Computed values

[PET-OMAD-S (machine-learned potential)] AgCuGa (space group No. 160): C44 = 38.17 GPa, polycrystalline Poisson's ratio ν (Hill average) = 0.354, longitudinal sound speed in the polycrystalline material = 4.136 km s⁻¹, vt (polycrystal) = 1.965 km s⁻¹, θD^el = 269.2 K
[DFT-r2SCAN] MgCuPI (space group No. 123): density of states within about 0.2 eV of the Fermi energy = 0.592 states/eV per atom